First-principles data

Compound	Theory	Remark	Standard deviation over sites of the transition level (0/-2) [eV]	Standard deviation over sites of the transition level above valence band (0/-2) [eV]
interstitial O in amorphous InGaZnO4 of low density (4.75 g/cm³)	DD-PBE0	a learned potential made the glass; not checked against measurements, and a related check on crystals missed	0.20	0.25